According to r2SCAN, Y2PtIn3 [Pmm2] has an ωp of 4.19 eV, a √⟨v_F²⟩ of 5.59 ×10⁵ m/s, a product of electrical resistivity ρ and carrier mean free path λ of 17.1 ×10⁻¹⁶ Ω m², a smallest intraband plasma frequency of 2.57 eV, a ħω_p (max) of 5.74 eV and a product of bulk resistivity and mean free path (ρ0λ) along the optimal axis of 9.54 ×10⁻¹⁶ Ω m².
At the r2SCAN level, Zn3Mg4Ca2 [C2/m] shows an ωp of 4.31 eV, a √⟨v_F²⟩ of 6.50 ×10⁵ m/s, a product of electrical resistivity ρ and carrier mean free path λ of 18.2 ×10⁻¹⁶ Ω m², a smallest intraband plasma frequency of 2.85 eV, a ħω_p (max) of 4.90 eV and a product of bulk resistivity and mean free path (ρ0λ) along the optimal axis of 14.4 ×10⁻¹⁶ Ω m².
According to r2SCAN, CrV6Si [Amm2] has an ωp of 3.72 eV, a √⟨v_F²⟩ of 2.73 ×10⁵ m/s, a product of electrical resistivity ρ and carrier mean free path λ of 10.6 ×10⁻¹⁶ Ω m², a smallest intraband plasma frequency of 2.81 eV, a ħω_p (max) of 4.43 eV and a product of bulk resistivity and mean free path (ρ0λ) along the optimal axis of 7.69 ×10⁻¹⁶ Ω m².
According to r2SCAN, ordered Ta0.8Nb0.2Mn [P4/mmm] has an ωp of 4.39 eV, a √⟨v_F²⟩ of 6.70 ×10⁵ m/s, a product of electrical resistivity ρ and carrier mean free path λ of 17.5 ×10⁻¹⁶ Ω m², a smallest intraband plasma frequency of 4.12 eV, a ħω_p (max) of 4.52 eV and a product of bulk resistivity and mean free path (ρ0λ) along the optimal axis of 16.6 ×10⁻¹⁶ Ω m².
According to r2SCAN+rVV10, In4AsSe3 [I4/mmm] has an ωp of 6.22 eV, a √⟨v_F²⟩ of 10.4 ×10⁵ m/s, a product of electrical resistivity ρ and carrier mean free path λ of 13.6 ×10⁻¹⁶ Ω m², a smallest intraband plasma frequency of 5.91 eV, a ħω_p (max) of 6.37 eV and a product of bulk resistivity and mean free path (ρ0λ) along the optimal axis of 12.8 ×10⁻¹⁶ Ω m².
According to r2SCAN, Y6TeSe2S3 [C2/m] has an ωp of 3.21 eV, a √⟨v_F²⟩ of 5.47 ×10⁵ m/s, a product of electrical resistivity ρ and carrier mean free path λ of 28.1 ×10⁻¹⁶ Ω m², a smallest intraband plasma frequency of 1.93 eV, a ħω_p (max) of 3.73 eV and a product of bulk resistivity and mean free path (ρ0λ) along the optimal axis of 21.3 ×10⁻¹⁶ Ω m².
According to r2SCAN, MgSr5Ba6 [Immm] has an ωp of 1.45 eV, a √⟨v_F²⟩ of 2.66 ×10⁵ m/s, a product of electrical resistivity ρ and carrier mean free path λ of 67.4 ×10⁻¹⁶ Ω m², a smallest intraband plasma frequency of 1.05 eV, a ħω_p (max) of 1.86 eV and a product of bulk resistivity and mean free path (ρ0λ) along the optimal axis of 43.3 ×10⁻¹⁶ Ω m².
At the r2SCAN+rVV10 level, AsIF3 [Pc] shows an ωp of 3.62 eV, a √⟨v_F²⟩ of 10.5 ×10⁵ m/s, a product of electrical resistivity ρ and carrier mean free path λ of 42.6 ×10⁻¹⁶ Ω m², a ħω_p (max) of 5.73 eV and a product of bulk resistivity and mean free path (ρ0λ) along the optimal axis of 19.6 ×10⁻¹⁶ Ω m².